Calculated properties

formula & case & method & remark & result \\
\hline
Si(100)-(2×1) slab fully H-capped at the dimers, one H per dimer atom & etch step (*Si)2(*SiH)SiF + HF(g) + H2O(g) → (*Si)(*SiH)SiF2 + *SiH + H2O(g) (HF breaking the Si-Si back bond, with H2O as the proton's relay), 1.18 nm² surface cell & r²SCAN+rVV10 & not checked against measurements & joint adsorption energy of both molecules prior to reaction, with negative values for bound states -0.91 eV; net reaction energy including product desorption, relative to the separated reactants -0.87 eV; reaction energy before product desorption, relative to the separated reactants -1.23 eV; ΔE_des of the gaseous product 0.35 eV \\
α-quartz SiO2(10-10) with 7.6 vicinal silanols per nm² & etch step (*O)3Si(OH) + HF(g) + HF(g) → (*O)3SiF + HF(g) + H2O(g) (HF replacing OH, with a second HF as the proton's relay), 1.31 nm² surface cell & r²SCAN+rVV10 & not checked against measurements & simultaneous adsorption energy of both reactant molecules (below zero when bound) -1.18 eV; energy of the separated products relative to the separated reactants 0.03 eV; energy of the adsorbed products relative to the separated reactants -1.06 eV; ΔE for desorbing both volatile reaction products 1.09 eV \\